[r2SCAN+D3(BJ)] IrAsO2F6 (Cmmm): magnetic moment per atom = 0.20 μB/atom
[LDA] MoMnGaC (P-3m1): magnetic moment per atom = 0.53 μB/atom
[LDA] Co3Si (Cmcm): magnetic moment per atom = 0.73 μB/atom
[v2-sregTM] Ba4TiRuO8 (Cmmm), uniaxially strained by -0.5% along [010]: magnetic moment per atom = 0.14 μB/atom